Computed values

At the MACE-MPA-0 (machine-learned potential) level, Mg8Rh2Au intermetallic in C2/m, No. 12 shows an E_f of -0.4 eV/atom.
According to HISS, a (101)-oriented K2MnCl4Br2 surface in I4/mmm, No. 139 (5.7 Å thick) (remark: doubtful: it includes the strain energy of another functional's geometry) has a surface formation energy of 0.1 J m⁻².
At the DFT (r2SCAN) level, MgCd2S2Te in P3m1 shows a cell length a of 4.263 Å and a c lattice constant of 10.54 Å.
According to DFT (r2SCAN), the (110) surface of RhPt2Pd8 in C2/m (11.2 Å film) has a D(E) averaged from about 0.2 eV below to about 0.2 eV above E_F of 1.923 states/eV per atom.
At the MACE-MPA-0 (machine-learned potential) level, Sn_B in KBO2 in R-3c, No. 167 (1 in every 12 substituted) shows an energy of substitution of 4.6 eV.
According to r2SCAN+D3(BJ), neutral v_V in titanium vanadium indium carbide TiVInC in P-3m1, No. 164 (32-atom simulation cell) has a D(E) averaged from about 0.4 eV below to about 0.4 eV above E_F of 0.420 states/eV per atom, a DOS spin polarization near E_F of 3.16 %, a total spin magnetic moment of the cell of 1.694 Bohr magnetons and a maximum local spin moment of 0.650 Bohr magnetons.
At the DFT (r2SCAN) level, Cu substituting for Mg in MgCd2HgS4 in I-42m (1 in 4) shows an energy of substitution of 3.3 eV.
At the DFT (PBEsol) level, Mn substituting for Pt in PtAuCuIn in I-4m2 (1 in 8) shows an energy of substitution of 1.2 eV.